Al2BiSbO8 in Cmmm by r2SCAN meta-GGA -> valence-band separation Ev1 − Ev2 0.54 eV
Ag6Y5La in Cmmm by r2SCAN meta-GGA -> Re εr at 633 nm wavelength -4.1, imaginary part of the dielectric constant at a wavelength of 633 nm 7.6